DFT results

Hf diffusing by the vacancy mechanism in titanium trialuminide (TiAl3) (I4/mmm) (substitutional on the Al site, paired with an Al vacancy, chemical potentials limited by the elemental phases or spontaneous vacancy formation, competing compounds neglected) was studied in RPBE on r2SCAN geometries (remark: the same calculation in r2SCAN missed its lab check; an upper bound; diffusion in real samples may be far faster), where its Ea for diffusion, equilibrium cv, Ti-rich equals 2.73 eV and its Ea for diffusion, equilibrium cv, Al-rich equals 3.25 eV.